When a Zn atom (bonded to 4 O; 2.84 Å from the defect) at interstitial H (charge -1; as H on metal; nearest metals In at 1.8 Å, Zn at 2.0 Å, In at 2.2 Å, In at 2.7 Å and Zn at 2.8 Å) in amorphous InGaZnO4 (a-InGaZnO4) is calculated with r²SCAN (remark: such values missed their lab check; a learned potential made the glass; usually not the lowest form at this charge), the quadrupole coupling C_Q of ⁶⁷Zn is 26.4 MHz and the field-gradient asymmetry η is 0.38.

When a Zn atom (bonded to 4 O; 3.93 Å from the defect) at an O vacancy (charge +2; the missing O was bonded to 1 In and 3 Zn; nearest metals In at 2.1 Å, Zn at 2.3 Å, Zn at 2.7 Å, Zn at 3.1 Å and Zn at 3.2 Å) in a-In-Zn-O (cation ratio In:Zn = 1:3) is calculated with HSE06 on r²SCAN geometries (remark: such values missed their lab check; a learned potential made the glass), the quadrupole coupling C_Q of ⁶⁷Zn is 14.1 MHz.

We ran HSE06 on r²SCAN geometries on a Zn atom (bonded to 6 O at 2.05 to 2.40 Å) in amorphous InGaZnO_x (In/Ga/Zn molar ratio 4/1/1) (non-defective cell, melt-quench realization 2) (remark: such values missed their lab check; a learned potential made the glass) and found that its quadrupole coupling C_Q of ⁶⁷Zn is 14.1 MHz.

We ran r²SCAN with semicore states on a Zn atom (bonded to 5 O at 1.98 to 2.30 Å) in amorphous In-Ga-Zn oxide (In:Ga:Zn = 5:1:3) (defect-free, quenched sample 1) (remark: such values missed their lab check; a learned potential made the glass) and found that its quadrupole coupling C_Q of ⁶⁷Zn is 18.3 MHz.

When a Zn atom (bonded to 4 O; 3.92 Å from the defect) at an O vacancy (charge +2; the missing O was bonded to 3 In and 1 Ga; nearest metals Ga at 2.1 Å, In at 2.5 Å, In at 2.5 Å, In at 2.7 Å and In at 3.3 Å) in amorphous InGaZnO_x (In/Ga/Zn molar ratio 3/1/1) is calculated with LAK on r²SCAN geometries (remark: such values missed their lab check; a learned potential made the glass), the quadrupole coupling C_Q of ⁶⁷Zn is -34.8 MHz.

We ran LAK on r²SCAN geometries on a Zn atom (bonded to 4 O; 3.98 Å from the defect) at an O vacancy (charge 0; the missing O was bonded to 4 Zn; nearest metals Zn at 1.5 Å, Zn at 1.6 Å, Zn at 2.3 Å, Zn at 2.4 Å and Zn at 3.6 Å) in a-Ga-Zn-O (cation ratio Ga:Zn = 1:5) (remark: such values missed their lab check; a learned potential made the glass) and found that its quadrupole coupling C_Q of ⁶⁷Zn is 29.5 MHz.

When a Zn atom (bonded to 4 O at 1.94 to 2.08 Å) (the lower in coupling of 2 such) in amorphous In-Ga-Zn oxide (In:Ga:Zn = 2:1:2) (defect-free, quenched sample 1) is calculated with HSE06 on r²SCAN geometries (remark: such values missed their lab check; a learned potential made the glass), the quadrupole coupling C_Q of ⁶⁷Zn is 17.5 MHz.

When a Zn atom (bonded to 5 O at 1.98 to 2.21 Å) in amorphous InGaZnO_x (In/Ga/Zn molar ratio 2/1/3) (non-defective cell, melt-quench realization 2) is calculated with LAK on r²SCAN geometries (remark: such values missed their lab check; a learned potential made the glass), the quadrupole coupling C_Q of ⁶⁷Zn is 13.6 MHz.

We ran r²SCAN on a Zn atom (bonded to 4 O; 3.27 Å from the defect) at an O vacancy holding two H (charge +2; as one H on metal and a hydroxyl; the missing O was bonded to 1 In and 2 Ga; nearest metals Ga at 2.0 Å, In at 2.0 Å, Ga at 2.5 Å, Zn at 3.5 Å and Ga at 3.5 Å) in amorphous InGaZnO_x (In/Ga/Zn molar ratio 2/3/1) (remark: such values missed their lab check; a learned potential made the glass) and found that its quadrupole coupling C_Q of ⁶⁷Zn is 14.8 MHz and its field-gradient asymmetry η is 0.42.

When a Zn atom (neighbours O at 1.92, 1.93 and 2.05 Å; H at 1.64 Å; nearest metal In at 3.03 Å; 1.64 Å from the defect) at interstitial H (charge -1; as H on metal; nearest metals Zn at 1.6 Å, In at 1.9 Å, In at 3.0 Å, Zn at 3.3 Å and Zn at 3.3 Å) in amorphous InGaZnO_x (In/Ga/Zn molar ratio 2/2/1) is calculated with r²SCAN (remark: such values missed their lab check; a learned potential made the glass; usually not the lowest form at this charge; includes a lasting rearrangement of the glass), the quadrupole coupling C_Q of ⁶⁷Zn is 15.6 MHz and the field-gradient asymmetry η is 0.87.

When a Zn atom (bonded to 4 O at 1.86 to 2.11 Å) in amorphous InGaZnO_x (In/Ga/Zn molar ratio 1/1/4) (non-defective cell, melt-quench realization 4) is calculated with r²SCAN (remark: such values missed their lab check; a learned potential made the glass), the quadrupole coupling C_Q of ⁶⁷Zn is -23.7 MHz and the field-gradient asymmetry η is 0.79.

We ran HSE06 on r²SCAN geometries on a Zn atom (bonded to 4 O at 1.94 to 2.09 Å) (the higher in coupling of 2 such) in a-In-Zn-O (cation ratio In:Zn = 1:1) (non-defective cell, melt-quench realization 1) (remark: such values missed their lab check; a learned potential made the glass) and found that its quadrupole coupling C_Q of ⁶⁷Zn is 27.4 MHz.

We ran LAK on r²SCAN geometries on a Zn atom (bonded to 4 O; 3.53 Å from the defect) at an O vacancy holding one H (charge -1; as H on metal; the missing O was bonded to 1 In, 1 Ga and 1 Zn; nearest metals Ga at 1.8 Å, Zn at 2.1 Å, In at 2.7 Å, In at 3.0 Å and Zn at 3.0 Å) in amorphous InGaZnO_x (In/Ga/Zn molar ratio 5/1/6) (remark: such values missed their lab check; a learned potential made the glass; it may ionize in a larger cell; metals trap two of the electrons, and in HSE06 such forms are almost never as stable as charge +1; includes a lasting rearrangement of the glass) and found that its quadrupole coupling C_Q of ⁶⁷Zn is 14.8 MHz.

We ran r²SCAN on a Zn atom (bonded to 4 O at 1.93 to 2.07 Å) in a-In-Zn-O (cation ratio In:Zn = 5:1) (non-defective cell, melt-quench realization 2) (remark: such values missed their lab check; a learned potential made the glass; the sign means little, as η is near 1) and found that its quadrupole coupling C_Q of ⁶⁷Zn is 19.1 MHz and its field-gradient asymmetry η is 0.92.

We ran HSE06 on r²SCAN geometries on a Zn atom (bonded to 3 O; to 4 O without the defect; 1.75 Å from the defect) at an O vacancy (charge 0; the missing O was bonded to 1 In and 2 Zn; nearest metals Zn at 1.6 Å, Zn at 1.7 Å, In at 1.9 Å, Zn at 3.0 Å and Zn at 3.0 Å) in amorphous In-Ga-Zn oxide (In:Ga:Zn = 1:3:6) (remark: such values missed their lab check; a learned potential made the glass; the sign means little, as η is near 1) and found that its quadrupole coupling C_Q of ⁶⁷Zn is -14.2 MHz.

When a Zn atom (bonded to 4 O at 1.96 to 2.05 Å) in amorphous InGaZnO_x (In/Ga/Zn molar ratio 1/1/2) (non-defective cell, melt-quench realization 5) is calculated with LAK on r²SCAN geometries (remark: such values missed their lab check; a learned potential made the glass), the quadrupole coupling C_Q of ⁶⁷Zn is 23.0 MHz.

When a Zn atom (bonded to 4 O; 3.50 Å from the defect) at an O vacancy holding one H (charge +1; as H on metal; the missing O was bonded to 4 In; nearest metals In at 1.9 Å, In at 2.2 Å, In at 2.5 Å, Zn at 2.9 Å and In at 2.9 Å) in a-In-Zn-O (cation ratio In:Zn = 1:2) is calculated with LAK on r²SCAN geometries (remark: such values missed their lab check; a learned potential made the glass), the quadrupole coupling C_Q of ⁶⁷Zn is -15.2 MHz.

When a Zn atom (bonded to 4 O; 3.64 Å from the defect) at interstitial H (charge +1; as a hydroxyl; nearest metals Ga at 2.4 Å, Ga at 2.6 Å, In at 2.6 Å, Ga at 2.8 Å and Ga at 2.9 Å) in amorphous InGaZnO_x (In/Ga/Zn molar ratio 1/4/1) is calculated with HSE06 on r²SCAN geometries (remark: such values missed their lab check; a learned potential made the glass; includes a lasting rearrangement of the glass), the quadrupole coupling C_Q of ⁶⁷Zn is 21.8 MHz.

When a Zn atom (bonded to 5 O; 3.44 Å from the defect) at an O vacancy (charge 0; the missing O was bonded to 2 Ga and 1 Zn; nearest metals Ga at 1.5 Å, Ga at 1.6 Å, Zn at 2.1 Å, Zn at 3.4 Å and Ga at 3.5 Å) in amorphous InGaZnO_x (In/Ga/Zn molar ratio 1/2/1) is calculated with HSE06 on r²SCAN geometries (remark: such values missed their lab check; a learned potential made the glass), the quadrupole coupling C_Q of ⁶⁷Zn is 20.3 MHz.

We ran r²SCAN on a Zn atom (bonded to 4 O; 3.26 Å from the defect) at interstitial H (charge +1; as a hydroxyl; nearest metals Zn at 2.5 Å, Zn at 2.5 Å, Zn at 2.5 Å, Zn at 2.9 Å and Ga at 2.9 Å) in a-Ga-Zn-O (cation ratio Ga:Zn = 1:2) (remark: such values missed their lab check; a learned potential made the glass) and found that its quadrupole coupling C_Q of ⁶⁷Zn is -14.0 MHz and its field-gradient asymmetry η is 0.49.

We ran LAK on r²SCAN geometries on a Zn atom (bonded to 4 O; 3.65 Å from the defect) at an O vacancy (charge +2; the missing O was bonded to 3 In and 1 Ga; nearest metals Ga at 2.2 Å, In at 2.3 Å, In at 2.4 Å, In at 2.5 Å and Zn at 3.2 Å) in amorphous In-Ga-Zn oxide (In:Ga:Zn = 3:1:2) (remark: such values missed their lab check; a learned potential made the glass) and found that its quadrupole coupling C_Q of ⁶⁷Zn is 17.3 MHz.

We ran HSE06 on r²SCAN geometries on a Zn atom (bonded to 4 O; 3.67 Å from the defect) at an O vacancy (charge +2; the missing O was bonded to 2 In and 2 Zn; nearest metals In at 2.0 Å, In at 2.2 Å, Zn at 2.7 Å, Zn at 3.2 Å and Zn at 3.7 Å) in amorphous InGaZnO_x (In/Ga/Zn molar ratio 1/3/2) (remark: such values missed their lab check; a learned potential made the glass) and found that its quadrupole coupling C_Q of ⁶⁷Zn is 32.7 MHz.

We ran r²SCAN on a Zn atom (neighbours O at 1.94, 1.94 and 2.01 Å; H at 1.70 Å; nearest metal In at 2.97 Å; 1.7 Å from the defect) at interstitial H (charge -1; as H on metal; nearest metals Zn at 1.7 Å, Zn at 1.8 Å, In at 2.4 Å, In at 3.2 Å and Ga at 3.2 Å) in amorphous InGaZnO_x (In/Ga/Zn molar ratio 4/2/3) (remark: such values missed their lab check; a learned potential made the glass; usually not the lowest form at this charge; includes a lasting rearrangement of the glass) and found that its quadrupole coupling C_Q of ⁶⁷Zn is 21.9 MHz and its field-gradient asymmetry η is 0.49.